formula & case & functional & remark & result \\
\hline
isolated neutral V–V atom pair & lowest electronic state found, the interaction energy over the bare nuclei's repulsion & scalar-relativistic r2SCAN & not checked against measurements; r2SCAN's free V atom has a configuration that isn't the lowest in CCSD(T) & screening function (1.4 Å apart) 0.000289; screening function (1.5 Å apart) -0.000126; screening function (1.6 Å apart) -0.000298 \\
an isolated pair of neutral Sr and Sn atoms & lowest electronic state found, the interaction energy over the bare nuclei's repulsion & scalar-relativistic r2SCAN & not checked against measurements & screening function (1.3 Å apart) 0.00345; screening function (1.4 Å apart) 0.00257; screening function (1.5 Å apart) 0.00191; screening function (1.6 Å apart) 0.00141; screening function (1.8 Å apart) 0.000759; screening function (2 Å apart) 0.000399 \\
isolated neutral Fe–Br diatomic system & lowest electronic state found, the interaction energy over the bare nuclei's repulsion & scalar-relativistic r2SCAN & not checked against measurements & screening function (1.2 Å apart) 0.00374; screening function (1.3 Å apart) 0.00246; screening function (1.4 Å apart) 0.00155; screening function (1.5 Å apart) 0.000889; screening function (1.6 Å apart) 0.000411; screening function (1.8 Å apart) -0.000174 \\
isolated neutral Ne–Ag diatomic system & lowest electronic state found, the interaction energy over the bare nuclei's repulsion & scalar-relativistic r2SCAN & not checked against measurements & screening function (0.2 Å apart) 0.258; screening function (0.25 Å apart) 0.198; screening function (0.3 Å apart) 0.155; screening function (0.35 Å apart) 0.125; screening function (0.4 Å apart) 0.103; screening function (0.45 Å apart) 0.0846 \\
isolated neutral K–Ta diatomic system & lowest electronic state found, the interaction energy over the bare nuclei's repulsion & scalar-relativistic r2SCAN & not checked against measurements & screening function (0.7 Å apart) 0.0209; screening function (0.8 Å apart) 0.0145; screening function (0.9 Å apart) 0.0101 \\
an isolated pair of neutral B and Bi atoms & lowest electronic state found, the interaction energy over the bare nuclei's repulsion & scalar-relativistic r2SCAN & not checked against measurements & screening function (0.5 Å apart) 0.0594; screening function (0.6 Å apart) 0.0408; screening function (0.7 Å apart) 0.0282 \\
isolated neutral Na–P diatomic system & lowest electronic state found, the interaction energy over the bare nuclei's repulsion & scalar-relativistic r2SCAN & not checked against measurements & screening function (0.35 Å apart) 0.161; screening function (0.4 Å apart) 0.134; screening function (0.45 Å apart) 0.115; screening function (0.5 Å apart) 0.100; screening function (0.6 Å apart) 0.0704; screening function (0.7 Å apart) 0.0475 \\
isolated neutral Na–I diatomic system & lowest electronic state found, the interaction energy over the bare nuclei's repulsion & scalar-relativistic r2SCAN & not checked against measurements & screening function (1.1 Å apart) 0.00854; screening function (1.2 Å apart) 0.00623; screening function (1.3 Å apart) 0.00463; screening function (1.4 Å apart) 0.00345; screening function (1.5 Å apart) 0.00254; screening function (1.6 Å apart) 0.00181 \\
isolated neutral N–Sn diatomic system & lowest electronic state found, the interaction energy over the bare nuclei's repulsion & scalar-relativistic r2SCAN & not checked against measurements & screening function (0.45 Å apart) 0.0885; screening function (0.5 Å apart) 0.0729; screening function (0.6 Å apart) 0.0489; screening function (0.7 Å apart) 0.0334; screening function (0.8 Å apart) 0.0232; screening function (0.9 Å apart) 0.0163 \\
isolated neutral Si–Au diatomic system & lowest electronic state found, the interaction energy over the bare nuclei's repulsion & scalar-relativistic r2SCAN & not checked against measurements & screening function (0.6 Å apart) 0.0333; screening function (0.7 Å apart) 0.0231; screening function (0.8 Å apart) 0.0163; screening function (0.9 Å apart) 0.0115; screening function (1 Å apart) 0.00789; screening function (1.1 Å apart) 0.00539 \\
isolated neutral V–La diatomic system & lowest electronic state found, the interaction energy over the bare nuclei's repulsion & scalar-relativistic r2SCAN & not checked against measurements; r2SCAN's free V atom has a configuration that isn't the lowest in CCSD(T); r2SCAN's free La atom has a configuration that isn't the lowest in CCSD(T) & screening function (1 Å apart) 0.00791; screening function (1.1 Å apart) 0.00550; screening function (1.2 Å apart) 0.00383; screening function (1.3 Å apart) 0.00260; screening function (1.4 Å apart) 0.00170; screening function (1.5 Å apart) 0.00105 \\
isolated neutral Li–Re diatomic system & lowest electronic state found, the interaction energy over the bare nuclei's repulsion & scalar-relativistic r2SCAN & not checked against measurements; lacks spin-orbit coupling, which matters here & screening function (2.2 Å apart) -0.000425 \\
isolated neutral Mo–Tc diatomic system & lowest electronic state found, the interaction energy over the bare nuclei's repulsion & scalar-relativistic r2SCAN & not checked against measurements; r2SCAN's free Tc atom has a configuration that isn't the lowest in CCSD(T) & screening function (1.6 Å apart) 0.000142; screening function (1.8 Å apart) -0.000146; screening function (2 Å apart) -0.000213 \\
isolated neutral Nb–Rh diatomic system & lowest electronic state found, the interaction energy over the bare nuclei's repulsion & scalar-relativistic r2SCAN & not checked against measurements & screening function (0.7 Å apart) 0.0237; screening function (0.8 Å apart) 0.0159; screening function (0.9 Å apart) 0.0104; screening function (1 Å apart) 0.00686; screening function (1.1 Å apart) 0.00450; screening function (1.2 Å apart) 0.00291 \\
an isolated pair of neutral Ba and Os atoms & lowest electronic state found, the interaction energy over the bare nuclei's repulsion & scalar-relativistic r2SCAN & not checked against measurements & screening function (0.4 Å apart) 0.0579; screening function (0.45 Å apart) 0.0453; screening function (0.5 Å apart) 0.0363; screening function (0.6 Å apart) 0.0241; screening function (0.7 Å apart) 0.0161; screening function (0.8 Å apart) 0.0110 \\
an isolated pair of neutral Na and Nb atoms & lowest electronic state found, the interaction energy over the bare nuclei's repulsion & scalar-relativistic r2SCAN & not checked against measurements & screening function (0.2 Å apart) 0.263; screening function (0.25 Å apart) 0.204; screening function (0.3 Å apart) 0.159; screening function (0.35 Å apart) 0.127; screening function (0.4 Å apart) 0.104; screening function (0.45 Å apart) 0.0859 \\
isolated neutral Pd–Lu diatomic system & lowest electronic state found, the interaction energy over the bare nuclei's repulsion & scalar-relativistic r2SCAN & not checked against measurements & screening function (0.35 Å apart) 0.0805; screening function (0.4 Å apart) 0.0628; screening function (0.45 Å apart) 0.0491; screening function (0.5 Å apart) 0.0382; screening function (0.6 Å apart) 0.0243; screening function (0.7 Å apart) 0.0160 \\
isolated neutral As–W diatomic system & lowest electronic state found, the interaction energy over the bare nuclei's repulsion & scalar-relativistic r2SCAN & not checked against measurements; lacks spin-orbit coupling, which matters here & screening function (1.6 Å apart) 0.000438; screening function (1.8 Å apart) 3.78e-05; screening function (2 Å apart) -0.000149; screening function (2.2 Å apart) -0.000215 \\
an isolated pair of neutral Li and Zn atoms & lowest electronic state found, the interaction energy over the bare nuclei's repulsion & scalar-relativistic r2SCAN & not checked against measurements & screening function (0.3 Å apart) 0.174; screening function (0.35 Å apart) 0.138; screening function (0.4 Å apart) 0.113; screening function (0.45 Å apart) 0.0940; screening function (0.5 Å apart) 0.0789; screening function (0.6 Å apart) 0.0557 \\
isolated neutral Ne–Cl diatomic system & lowest electronic state found, the interaction energy over the bare nuclei's repulsion & scalar-relativistic r2SCAN & not checked against measurements & screening function (0.9 Å apart) 0.0209; screening function (1 Å apart) 0.0150; screening function (1.1 Å apart) 0.0112; screening function (1.2 Å apart) 0.00857; screening function (1.3 Å apart) 0.00664; screening function (1.4 Å apart) 0.00508 \\
isolated neutral O–As diatomic system & lowest electronic state found, the interaction energy over the bare nuclei's repulsion & scalar-relativistic r2SCAN & not checked against measurements & screening function (0.15 Å apart) 0.351; screening function (0.2 Å apart) 0.268; screening function (0.25 Å apart) 0.213; screening function (0.3 Å apart) 0.172; screening function (0.35 Å apart) 0.136; screening function (0.4 Å apart) 0.108 \\
isolated neutral Sc–Zn diatomic system & lowest electronic state found, the interaction energy over the bare nuclei's repulsion & scalar-relativistic r2SCAN & not checked against measurements & screening function (1.1 Å apart) 0.00675; screening function (1.2 Å apart) 0.00484; screening function (1.3 Å apart) 0.00349; screening function (1.4 Å apart) 0.00255; screening function (1.5 Å apart) 0.00188; screening function (1.6 Å apart) 0.00138 \\
isolated neutral Sc–Se diatomic system & lowest electronic state found, the interaction energy over the bare nuclei's repulsion & scalar-relativistic r2SCAN & not checked against measurements & screening function (1.2 Å apart) 0.00567; screening function (1.3 Å apart) 0.00399; screening function (1.4 Å apart) 0.00277; screening function (1.5 Å apart) 0.00174; screening function (1.6 Å apart) 0.000932; screening function (1.8 Å apart) -0.000150 \\
isolated neutral Ca–Sb diatomic system & lowest electronic state found, the interaction energy over the bare nuclei's repulsion & scalar-relativistic r2SCAN & not checked against measurements & screening function (1.2 Å apart) 0.00655; screening function (1.3 Å apart) 0.00486; screening function (1.4 Å apart) 0.00355; screening function (1.5 Å apart) 0.00259; screening function (1.6 Å apart) 0.00188; screening function (1.8 Å apart) 0.000965 \\